Simulation summary

At the r²SCAN level, TiVMn2 [Fm-3m] shows a J_s of 0.19 T and a spin polarisation at the Fermi level of -67 %. At the r2SCAN+U+rVV10 level, triclinic Mn5O9F [P1, No. 1] shows a stiffness matrix element C24 of -5.3 GPa, a stiffness matrix element C25 of 13.7 GPa, a stiffness matrix element C26 of 50.0 GPa, a stiffness matrix element C34 of -7.6 GPa, a stiffness matrix element C35 of 71.8 GPa and a stiffness matrix element C36 of 2.4 GPa.